Simulation summary

Within PET-MAD-S 1.6 (machine-learned potential), B1 hafnium nitride(001) (9.1 Å film) is found to have a surface energy of 1.42 J m⁻².
The neutral Cd vacancy in AlInCdO4 in Cm (under -1.6% of biaxial strain in the (11-20) plane (on the ordered crystal's own axes), 28-atom cell) was studied in PBEsol, where its average nearest-neighbor outward relaxation at the defect site equals -0.013 Å and its maximum host-atom displacement Δr_max equals 0.103 Å.